At the r²SCAN+U level, VYF5 [C2/c] shows a per-axis rms displacement of Y atoms from equilibrium at 0 K of 0.036 angstrom, a per-axis rms displacement of V atoms from equilibrium at 0 K of 0.041 angstrom and a per-axis rms displacement of F atoms from equilibrium at 0 K of 0.070 angstrom.

At the r2SCAN level, ZnCs2H4 [Pnma] shows a per-axis rms displacement of Cs atoms from equilibrium at 0 K of 0.051 angstrom, a per-axis rms displacement of Zn atoms from equilibrium at 0 K of 0.055 angstrom and a per-axis rms displacement of H atoms from equilibrium at 0 K of 0.167 angstrom.